DFT results

- CuSn<sub>3</sub>O<sub>4</sub> (space group P4mm, tetragonal), gallium dopant on a copper site, 1-in-4 replacement: r2SCAN meta-GGA density of electronic states g(E) within roughly 0.4 eV on either side of the Fermi level 0.107 states/eV per atom
- Cu3Al2 (space group C2/m), (001) surface, 12.7 Å film: DFT (PBEsol) γ<sub>surf</sub> 1.68 J/m^2
- AlSb (space group I-4m2, tetragonal): DFT (PBE) density of electronic states g(E) within roughly 0.2 eV on either side of the Fermi level 0.398 states/eV per atom, avg. Fermi velocity v<sub>F</sub> 11.39 10⁵ m/s
- ordered WS<sub>0.5</sub>Se<sub>1.5</sub> (space group P2<sub>1</sub>/m, monoclinic), 2D form, 1 monolayer: GLLB-SC m<sub>h</sub>* (harmonic average over directions) 0.445 m_e
- Ti5Nb (space group P6/mmm), Sc substituting for Ti (14-fold site), 1 in 30: r2SCAN meta-GGA energy of substitution 0.24 eV
- ZrN (space group P6<sub>3</sub>/mmc, hexagonal): DFT-LDA density of electronic states g(E) within roughly 0.4 eV on either side of the Fermi level 0.260 states/eV per atom
- ordered W<sub>0.5</sub>Mo<sub>0.5</sub>N (space group Imm2, orthorhombic): DFT (PBEsol) density of electronic states g(E) within roughly 0.2 eV on either side of the Fermi level 0.517 states/eV per atom, avg. Fermi velocity v<sub>F</sub> 5.945 10⁵ m/s
- LiZn, (001) film, about 7 Å thick, with Mg for the outermost Li: DFT (PBE) (remark: doubtful) density of electronic states g(E) within roughly 0.2 eV on either side of the Fermi level 0.310 states/eV per atom
- AlTi<sub>3</sub>N<sub>4</sub> (space group P3m1, trigonal), neutral vacant aluminum site, 32-atom simulation cell, with respect to the elemental phases: DFT (PBEsol) formation energy E<sub>f</sub> 2.71 eV
- CSi<sub>2</sub> (11-20) (space group P3m1, trigonal), slab thickness = 9.6 Å: DFT (PBEsol) average nearest-neighbour interatomic distance 1.937 Å, geometric slab thickness excluding atomic radii 9.225 Å, minimum distance between any two atoms 1.785 Å
- PtAsF (space group P3m1, trigonal), 2D form, 2L: HSE06@PBE (remark: doubtful) valence band maximum below the vacuum level 5.00 eV
- WTe2, As substituting for Te in a sheet, 1 in 24: DFT (PBE) (remark: doubtful) vacuum work function 4.82 eV
- ordered In<sub>0.5</sub>Al<sub>0.5</sub>P<sub>0.5</sub>Sb<sub>0.5</sub> (space group Pmm2, orthorhombic), neutral vacant aluminum site, 32-atom simulation cell, with respect to the elemental phases: DFT (PBEsol) formation energy E<sub>f</sub> 2.64 eV
- Ge2STe (space group Cm): DFT (PBE) cell parameter a 7.469 Å, b lattice parameter 4.030 Å, c lattice constant 6.891 Å
- ordered In<sub>0.5</sub>Ga<sub>0.5</sub>S (space group P-3m1, trigonal), 2D form, 1 monolayer: PBE+D3(BJ) (remark: doubtful) valence band maximum below the vacuum level 6.55 eV
- AgLi<sub>2</sub>Cl<sub>3</sub> (010) (space group Immm, orthorhombic), slab thickness = 13.1 Å: DFT (PBE) (remark: doubtful: it includes the strain energy of another functional's geometry) γ<sub>surf</sub> 0.15 J/m^2
- zinc-blende CuCl (110), slab thickness = 16.8 Å: DFT (PBE) (remark: doubtful: the cells may differ in a second way, such as a distortion that only some of them made, so their differences needn't come from the stated change) calculated smallest direct gap 1.351 eV; vs measured: bulk CuCl (F-43m): band gap = 3.3 eV (at the zone centre)
- Cu<sub>2</sub>NiCo (space group Pmm2, orthorhombic): DFT-LDA (remark: doubtful: it includes the strain energy of another functional's geometry) formation energy 0.10 eV per atom
- eta-Sn<sub>4</sub>Au (010) (space group Ccce, orthorhombic), slab thickness = 11.8 Å: optB88-vdW calculated band-gap energy 0.00 eV
- MoC, (10-10) film, about 8 Å thick, with P for the outermost C: DFT (PBE) vacuum work function 5.16 eV
- ReMoS<sub>4</sub> (space group Pm, monoclinic): PBE+D3(BJ) density of electronic states g(E) within roughly 0.2 eV on either side of the Fermi level 0.468 states/eV per atom
- SnSi<sub>4</sub>C<sub>3</sub>Ge<sub>2</sub> (space group Cm, monoclinic), boron dopant on a carbon site (site 1 of 3), 16.7% B-doped: DFT (PBE) density of electronic states g(E) within roughly 0.4 eV on either side of the Fermi level 0.190 states/eV per atom
- BiSbN2F2 (space group C2/c), neutral Sb vacancy, 24-atom cell: PBE+D3 (remark: doubtful) total spin moment m<sub>s</sub> of the cell 0.083 Bohr magnetons, maximum spin magnetic moment on a single atom 0.011 Bohr magnetons
- Ti<sub>4</sub>N<sub>4</sub>SO (space group Cm, monoclinic): SevenNet-0 (machine-learned potential) incompressibility 42 GPa